DFT results

At the r2SCAN level, a neutral As vacancy in tetragonal SnSi₂As₄ in P4̄2m, no. 111 (28-atom supercell) shows an avg. 1NN radial relaxation around the defect (+ outward, − inward) of -0.434 Å and a displacement d_max of the most displaced host atom of 1.345 Å. According to r2SCAN, a neutral Te vacancy in cubic La₃Te₄ in I4̄3d, no. 220 (28-atom supercell) has an avg. 1NN radial relaxation around the defect (+ outward, − inward) of 0.011 Å and a displacement d_max of the most displaced host atom of 0.287 Å. At the PBEsol level, a neutral Te vacancy (site 3 of 3) in monoclinic ordered ZnS₀.₃₇₅Se₀.₂₅Te₀.₃₇₅ in Pm, no. 6 (32-atom supercell) shows an avg. 1NN radial relaxation around the defect (+ outward, − inward) of -0.105 Å and a displacement d_max of the most displaced host atom of 0.847 Å. According to r2SCAN, a neutral Pt vacancy (site 2 of 4) in Ti2PtNiGe2 in Pm (48-atom cell) has an avg. 1NN radial relaxation around the defect (+ outward, − inward) of -0.156 Å and a displacement d_max of the most displaced host atom of 0.254 Å. At the r2SCAN level, a neutral Sn-on-Au antisite in AuCuNi3Sn2 in P1 (35-atom cell) shows an avg. 1NN radial relaxation around the defect (+ outward, − inward) of 0.035 Å and a displacement d_max of the most displaced host atom of 0.238 Å. According to r2SCAN, a neutral Ti vacancy (next to 2 C and 4 N) in tetragonal Ti₂NbC₂N in I4mm, no. 107 (30-atom supercell) has an avg. 1NN radial relaxation around the defect (+ outward, − inward) of 0.111 Å and a displacement d_max of the most displaced host atom of 0.133 Å. According to r2SCAN, a neutral Mg vacancy in orthorhombic MgPd₂As in Pnma, no. 62 (32-atom supercell) has an avg. 1NN radial relaxation around the defect (+ outward, − inward) of 0.016 Å and a displacement d_max of the most displaced host atom of 0.149 Å. According to r2SCAN, neutral antisite Sc on the In sublattice (site 3 of 3) in monoclinic ordered Sc₀.₁₂₅In₀.₇₅Ga₀.₁₂₅N in C2/m, no. 12 (32-atom supercell) has an avg. 1NN radial relaxation around the defect (+ outward, − inward) of -0.036 Å and a displacement d_max of the most displaced host atom of 0.123 Å. At the HSE06 level, a neutral S vacancy in tetragonal ordered CdS₀.₅Se₀.₅ in P4̄m2, no. 115 (32-atom supercell) shows an avg. 1NN radial relaxation around the defect (+ outward, − inward) of -0.215 Å and a displacement d_max of the most displaced host atom of 0.687 Å. According to r2SCAN, neutral antisite Zr on the Hf sublattice in orthorhombic ordered Hf₀.₂₅Zr₀.₇₅Bi in Pmmn, no. 59 (32-atom supercell) has an avg. 1NN radial relaxation around the defect (+ outward, − inward) of 0.007 Å and a displacement d_max of the most displaced host atom of 0.021 Å. According to r2SCAN, a neutral Sn vacancy (site 1 of 5) in monoclinic ordered Sn₀.₄₃₇₅Ge₀.₁₂₅Si₀.₄₃₇₅ in P2, no. 3 (32-atom supercell) (remark: doubtful: a label or description may not fit the structure that was computed) has an avg. 1NN radial relaxation around the defect (+ outward, − inward) of -0.638 Å. At the r2SCAN level, a neutral Se vacancy (site 2 of 2) in orthorhombic ordered Cd₀.₁₂₅Zn₀.₈₇₅Se₀.₂₅Te₀.₇₅ in Pmm2, no. 25 (32-atom supercell) shows an avg. 1NN radial relaxation around the defect (+ outward, − inward) of 0.068 Å and a displacement d_max of the most displaced host atom of 0.788 Å. According to r2SCAN, a neutral In vacancy in ZrPtIn in F-43m (24-atom cell) has an avg. 1NN radial relaxation around the defect (+ outward, − inward) of 0.025 Å and a displacement d_max of the most displaced host atom of 0.034 Å. According to r2SCAN, a neutral Sc vacancy in rhombohedral ScZrP₂ in R3̄m, no. 166 (52-atom supercell) has an avg. 1NN radial relaxation around the defect (+ outward, − inward) of -0.004 Å and a displacement d_max of the most displaced host atom of 0.036 Å. At the HSE06 level, neutral antisite Te on the S sublattice in tetragonal ordered CdS₀.₅Te₀.₅ in I4̄2d, no. 122 (40-atom supercell) shows an avg. 1NN radial relaxation around the defect (+ outward, − inward) of 0.226 Å and a displacement d_max of the most displaced host atom of 0.228 Å. At the PBEsol level, a neutral Ba vacancy in tetragonal BaIr₂B₂ in I4/mmm, no. 139 (25-atom supercell) shows an avg. 1NN radial relaxation around the defect (+ outward, − inward) of -0.010 Å and a displacement d_max of the most displaced host atom of 0.230 Å. According to r2SCAN, a neutral Rh vacancy in cubic ZrRhZnIn in F4̄3m, no. 216 (32-atom supercell) has an avg. 1NN radial relaxation around the defect (+ outward, − inward) of -0.052 Å and a displacement d_max of the most displaced host atom of 0.063 Å. According to r2SCAN, a neutral Y vacancy (site 2 of 2) in monoclinic Y₃Ni₇Ge₄ in C2/m, no. 12 (28-atom supercell) has an avg. 1NN radial relaxation around the defect (+ outward, − inward) of -0.039 Å and a displacement d_max of the most displaced host atom of 0.212 Å. At the r2SCAN level, neutral antisite Nb on the Ta sublattice in orthorhombic ordered Ta₀.₅Nb₁.₅C in Pmn2₁, no. 31 (24-atom supercell) shows an avg. 1NN radial relaxation around the defect (+ outward, − inward) of 0.009 Å and a displacement d_max of the most displaced host atom of 0.011 Å. According to r2SCAN, a neutral Mo vacancy (site 4 of 4) in tetragonal TaMo₇ in P4/mmm, no. 123 (32-atom supercell) has an avg. 1NN radial relaxation around the defect (+ outward, − inward) of -0.028 Å and a displacement d_max of the most displaced host atom of 0.071 Å. According to PBEsol, a neutral Zn-on-Ta antisite in TaMn4Zn in F-43m (24-atom cell) has an avg. 1NN radial relaxation around the defect (+ outward, − inward) of -0.012 Å and a displacement d_max of the most displaced host atom of 0.015 Å. According to HSE06, a neutral S vacancy (site 1 of 3) in monoclinic Zn₆S₃Se₂Te in Cm, no. 8 (36-atom supercell) has an avg. 1NN radial relaxation around the defect (+ outward, − inward) of -0.109 Å and a displacement d_max of the most displaced host atom of 0.847 Å. At the PBEsol level, neutral antisite U on the Ni sublattice (site 2 of 2) in MgZn2-type UNi₂ (36-atom supercell) shows an avg. 1NN radial relaxation around the defect (+ outward, − inward) of 0.114 Å and a displacement d_max of the most displaced host atom of 0.201 Å. At the r2SCAN level, a neutral Cs vacancy (site 2 of 2) in orthorhombic ordered Cs₀.₆Li₀.₄Br in Imm2, no. 44 (30-atom supercell) shows an avg. 1NN radial relaxation around the defect (+ outward, − inward) of 0.127 Å and a displacement d_max of the most displaced host atom of 0.273 Å.